First-principles data

- ordered Cd<sub>0.25</sub>Zn<sub>0.75</sub>O (space group Cm), (0 1 0) facet, slab thickness = 5.0 Å: GGA-PBEsol mean distance to the closest neighbouring atom 1.930 Å, distance between the top and bottom atomic planes of the slab 3.583 Å, smallest interatomic separation 1.865 Å
- HfZrN (space group Pmn21), (100) surface, 4.9 Å film: GGA-PBE mean distance to the closest neighbouring atom 2.121 Å, distance between the top and bottom atomic planes of the slab 3.149 Å, smallest interatomic separation 2.060 Å